Computed values

With r2SCAN+rVV10, we obtain for glaserite-type K3NaMo2O8(01-11) surface (P-3m1) a surface energy per unit area of 0.41 J/m2.
Calculations on Ta13Nb2(310) surface (P4_2/mnm) with DFT-r2SCAN yield a surface energy per unit area of 2.73 J/m2.
With DFT-r2SCAN, we obtain for RbBa2Bi2O7(001) surface (I4/mmm) a surface energy per unit area of 0.48 J/m2.
With r2SCAN+rVV10, we obtain for MgBe4S5(301) surface (P2_1) a surface energy per unit area of 0.72 J/m2.
With r2SCAN+rVV10, we obtain for Cs4Si4Te3Se7(010) surface (Cc) a surface energy per unit area of 0.18 J/m2.
With DFT-r2SCAN, we obtain for AcGaN2(110) surface (P2_12_12_1) a surface energy per unit area of 1.01 J/m2.
Calculations on Mn5Sn7(111) surface (I4mm) with DFT-r2SCAN yield a surface energy per unit area of 0.71 J/m2.
With DFT-r2SCAN, we obtain for YAg2Zn2(AsO4)3(101) surface (I4_1/acd) (remark: may be polar) a surface energy per unit area of 1.01 J/m2.
With DFT-r2SCAN, we obtain for PbSb2O6-type strontium metaantimonate(2-1-12) surface a surface energy per unit area of 1.08 J/m2.
With DFT-r2SCAN, we obtain for the (001) surface of RhPO4 (Cmcm) a surface energy per unit area of 1.43 J/m2.
With r2SCAN+rVV10, we obtain for nitrosonium hexafluorophosphate(20-1) surface (P-1) a surface energy per unit area of 0.17 J/m2.
Calculations on Na2Sn2Br3Cl3(11-23) surface (R3) with r2SCAN+rVV10 (remark: perhaps lowered by a distortion) yield a surface energy per unit area of 0.21 J/m2.